Computed values

Within r2SCAN, V3Ga4 (P4/nmm) is found to have a C11 of 215 GPa, a C12 of 97.7 GPa, a C13 of 53.2 GPa, a C33 of 202 GPa, a C44 of 85.9 GPa and a C66 of 126 GPa.

Within r2SCAN, Cu2GaSbS4 (Pmn21) is found to have a mean net atomic charge of Cu from Bader analysis of 0.55 e, a mean net atomic charge of Ga from Bader analysis of 1.28 e, a mean net atomic charge of Sb from Bader analysis of 1.18 e and a mean net atomic charge of S from Bader analysis of -0.89 e.